| crystal | space group | functional | remark | E_form [eV per atom] |
|---|---|---|---|---|
| SrPdAuAsSb | P4/nmm | r2SCAN+SOC | - | -0.71 |
| Rb2Au6SnGe | R3m | revTPSS | doubtful: it includes the strain energy of another functional's geometry | -0.08 |
| Y2Cr2C3 | C2/m | hybrid DFT (HSE06) | doubtful: it includes the strain energy of another functional's geometry | -0.08 |
| Mo2RhCo | P4/mmm | DFT-PBEsol | - | -0.08 |
| Ba2Tl2O5 | Ima2 | DFT (r2SCAN) | - | -1.81 |
| Ba2Ca2Cd2AsPBi2 | Cm | DFT-PBEsol | - | -0.86 |
| VMoN2 | P-6m2 | DFT-PBEsol | - | -0.96 |
| SnSbF5 | P1 | vdW-DF-C09 | doubtful: it includes the strain energy of another functional's geometry | -2.34 |
| In7NAs6 | R3m | N12 | doubtful: it includes the strain energy of another functional's geometry | -0.01 |
| Ti2NbCo6Ni3 | R3m | SevenNet-l3i5 (machine-learned potential) | - | -0.32 |
| HgPbZn2Te4 | C2/m | N12 | doubtful: it includes the strain energy of another functional's geometry | -0.11 |
| Hf3PdCu2Zn3 | P-62m | optB88-vdW | doubtful: it includes the strain energy of another functional's geometry | -0.31 |